(0001) surface of GaN, three quarters of its topmost gallium atoms capped by OH and the remainder by H2O, following adsorption of 5.7 HCl per square nanometer, removal of one surface atom as NH3(g), in-plane supercell area: 1.05 nm2; rev-vdW-DF2//r²SCAN+rVV10 (remark: not checked against measurements; a rebuilt layer, which a real surface needn't reach; an upper bound; the polar slab has an unscreened field; the starting surface has a lower form); energy cost of removal at the easiest site found, with any ligands abstracted from the surface 1.43 eV
hydroxylated α-Al2O3(0001) at 15.3 bridging OH per 100 Å² after adsorbing 2.9 HCl per 100 Å², removal of one surface atom as AlCl3(g), in-plane supercell area: 1.37 nm2; r²SCAN+rVV10 (remark: not checked against measurements; an upper bound); energy cost of removal at the easiest site found, with any ligands abstracted from the surface 4.10 eV